Simulation summary

| crystal | theory | remark | result |
|---|---|---|---|
| a-(Al$_2$O$_3$)$_{0.383}$(BaO)$_{0.355}$(SiO$_2$)$_{0.227}$(B$_2$O$_3$)$_{0.035}$ | r2SCAN with HSE06's shift | a learned potential made the glass | calculated Tauc bandgap E$_g$ 5.91 eV; optical constant n at 633 nm 1.640 |
| a-(TiO$_2$)$_{0.54}$(Ta$_2$O$_5$)$_{0.241}$(Nb$_2$O$_5$)$_{0.219}$ | r2SCAN with HSE06's shift | a learned potential made the glass | calculated Tauc bandgap E$_g$ 4.19 eV; optical constant n at 633 nm 2.220 |
| a-(HfO$_2$)$_{0.559}$(SiO$_2$)$_{0.324}$(Nb$_2$O$_5$)$_{0.061}$(La$_2$O$_3$)$_{0.056}$ | r²SCAN | a learned potential made the glass | static k value 12.8 |
| a-Si$_{33}$Te$_{67}$ (at.%) | r2SCAN with HSE06's shift | a learned potential made the glass; this method failed a lab check: Tauc gap, between like materials | calculated Tauc bandgap E$_g$ 1.30 eV |
| a-(SiO$_2$)$_{0.844}$(B$_2$O$_3$)$_{0.11}$(Al$_2$O$_3$)$_{0.046}$ | r²SCAN | a learned potential made the glass | static k value 3.89 |
| amorphous In74Zn26 oxide | r²SCAN | a learned potential made the glass | static k value 15.5 |
| a-(ZrO$_2$)$_{0.889}$(Y$_2$O$_3$)$_{0.072}$(Al$_2$O$_3$)$_{0.039}$ | r2SCAN with HSE06's shift | a learned potential made the glass | calculated Tauc bandgap E$_g$ 5.10 eV; optical constant n at 633 nm 2.142 |
| a-Hf$_{0.57}$Al$_{0.23}$Zr$_{0.13}$La$_{0.07}$O$_{1.54}$N$_{0.21}$ | r²SCAN | a learned potential made the glass | static k value 19.3 |
| a-(SnO$_2$)$_{0.736}$(ZnO)$_{0.228}$(Ga$_2$O$_3$)$_{0.036}$ | r²SCAN | a learned potential made the glass | static k value 14.1 |
| 30.7In2O3-41.8ZnO-17SiO2-10.5SnO2 glass (mol%) | r²SCAN | a learned potential made the glass | static k value 13.9 |
| a-(SiO$_2$)$_{0.714}$(MgO)$_{0.205}$(Al$_2$O$_3$)$_{0.081}$ | r²SCAN | a learned potential made the glass | static k value 5.25 |
| amorphous Sn55In31Ga14 oxide | r²SCAN | a learned potential made the glass | static k value 14.0 |
| a-(SiO$_2$)$_{0.5}$(GeO$_2$)$_{0.29}$(MgO)$_{0.21}$ | r2SCAN+rVV10 | a learned potential made the glass | mass density (ρ) 2.943 g cm⁻³; elastic modulus (E) 67.5 GPa; average cation coordination 4.16; mean bond distance 1.755 Å; ΔE$_{form}$ -2.56 eV atom⁻¹ |
| amorphous Co84Zr11W5 | r²SCAN | a learned potential made the glass | mass density (ρ) 9.240 g cm⁻³; mean bond distance 2.594 Å; ΔE$_{form}$ 0.0602 eV atom⁻¹ |
| a-Si$_{36}$N$_{28}$C$_{20}$H$_{16}$ (2.019 g/cc) | r2SCAN with HSE06's shift | a learned potential made the glass; this method failed a lab check: refractive index | optical constant n at 633 nm 1.977 |
| a-(In$_2$O$_3$)$_{0.61}$(SiO$_2$)$_{0.305}$(Ga$_2$O$_3$)$_{0.085}$ | r2SCAN+rVV10 | a learned potential made the glass | mass density (ρ) 5.883 g cm⁻³; elastic modulus (E) 98.1 GPa; average cation coordination 5.18; mean bond distance 2.059 Å; ΔE$_{form}$ -2.04 eV atom⁻¹ |
| a-Hf$_{0.48}$Y$_{0.2}$Al$_{0.17}$La$_{0.15}$O$_{0.7}$N$_{0.7}$ | r2SCAN with HSE06's shift | a learned potential made the glass | calculated Tauc bandgap E$_g$ 3.28 eV; optical constant n at 633 nm 2.339 |
| a-Ge$_{11}$Si$_{19}$Sb$_8$Te$_{62}$ (at.%) | r2SCAN+rVV10 | a learned potential made the glass | mass density (ρ) 4.869 g cm⁻³; elastic modulus (E) 18.3 GPa; average atomic coordination 2.70; mean bond distance 2.623 Å; ΔE$_{form}$ 0.0224 eV atom⁻¹ |
| a-(SiO$_2$)$_{0.788}$(La$_2$O$_3$)$_{0.109}$(Al$_2$O$_3$)$_{0.103}$ | a learned potential | - | mass density (ρ) 3.087 g cm⁻³; total atom concentration 68.14 atoms/nm³; mean coordination of the cations 4.544 |
| a-Ge$_{12}$As$_{30}$Te$_{26}$S$_{32}$ (at.%) | r2SCAN+rVV10 | a learned potential made the glass | mass density (ρ) 4.243 g cm⁻³; elastic modulus (E) 20.5 GPa; average atomic coordination 2.55; mean bond distance 2.441 Å; ΔE$_{form}$ -0.0437 eV atom⁻¹ |
| amorphous Ge39Si23Se38 | r2SCAN+rVV10 | a learned potential made the glass | mass density (ρ) 4.234 g cm⁻³; elastic modulus (E) 44.7 GPa; average atomic coordination 3.23; mean bond distance 2.410 Å; ΔE$_{form}$ -0.0898 eV atom⁻¹ |
| a-(SrO)$_{0.556}$(SiO$_2$)$_{0.333}$(Al$_2$O$_3$)$_{0.111}$ | HSE | a learned potential made the glass | calculated band gap (tail states included) 5.06 eV |
| amorphous Al42Si35Hf23 oxynitride with 23% N | r²SCAN | a learned potential made the glass | static k value 9.51 |
| 54ZnO-30SiO2-16SnO2 glass (mol%) | r2SCAN with HSE06's shift | a learned potential made the glass | optical constant n at 633 nm 1.818 |